Calculated properties

Within r2SCAN, Al2Au2AgSc (P-3m1, No. 164) is found to have a width of hyperbolic range of 0.00 eV and a mean interband ε2 from 800 to 2500 nm of 39.

ordered HgSe0.25S0.75 (Pmn21, No. 31) was studied in r2SCAN+rVV10, where its electrons per atom (filled shells, Hg 5d) equals 10, its band centre from the Fermi level (filled shells, Hg 5d) equals -6.59 eV, its electrons per atom (filled shells, Se 4p) equals 5.0, its band centre from the Fermi level (filled shells, Se 4p) equals -2.46 eV, its electrons per atom (filled shells, S 3p) equals 5.0 and its band centre from the Fermi level (filled shells, S 3p) equals -2.89 eV.

SnIn14Zn (P4/mmm, No. 123) was studied in r2SCAN, where its states at the Fermi level equals 0.43 per eV per atom.

WCo (P63/mmc) was studied in r2SCAN, where its sizes of spin moments (with spin-orbit coupling, Co) equals 0.73 μB.

Within r2SCAN, In3RuBa (Pm-3m, No. 221) is found to have a states at the Fermi level per eV per atom of its element (Ba 5d) of 0.97, a states at the Fermi level per eV per atom of its element (Ru 4d) of 0.88, a states at the Fermi level per eV per atom of its element (In 5s) of 0.004 and a states at the Fermi level per eV per atom of its element (In 5p) of 0.27.

CeSbO4Cl (C2/m, No. 12) was studied in r2SCAN+SOC, where its valence spin splitting equals 0.00 meV, its valence spin splitting coefficient α equals 0.00 eV Å, its conduction spin splitting equals 0.00 meV and its conduction spin splitting coefficient α equals 0.00 eV Å.

Pt6CrW (P4/mmm, No. 123) was studied in r2SCAN, where its absorption of a small sphere in water (400 to 700 nm) equals 8.8 μm²/μm³ and its absorption of a small sphere in water (700 to 1350 nm) equals 3.2 μm²/μm³.

AgCuYLa (F-43m, No. 216) was studied in r2SCAN, where its mean Bader charge (La) equals 1.28 e, its mean Bader charge (Y) equals 1.52 e, its mean Bader charge (Cu) equals -1.32 e and its mean Bader charge (Ag) equals -1.48 e.